Simulation summary

* iron(II) hydroxychloride (No. 6): r2SCAN+rVV10 ρ_calc 3.39 g/cm³, decomposition energy ΔE_d (compound minus competing phases) 69 meV/atom, E_coh 4.13 eV per atom
* CsHg₃Cl₅ (No. 107): r2SCAN+rVV10 heat of formation -1.12 eV per atom